Computed values

bare Mo(110), surface Mo atom (bonded to H and 10 Mo, and to C and Si of the adsorbate; 0.1 Å above the adsorbate-free surface's top heavy atom; one of 2 alike) beside reacted SiMe3Cl (split into C3H9Si (on Mo) and Cl (on Mo)), coverage 0.89 per nm²
functional: PBEsol ΔSCF on r2SCAN+rVV10 geometries
remark: its lab check passed, but had no case like this; other products may be lower
Mo 3d5/2 binding energy (referenced to the Fermi level, calibrated to one measured line): 227.81 eV
EB(Mo 3d5/2) − EB(substrate Mo 3d5/2): -0.09 eV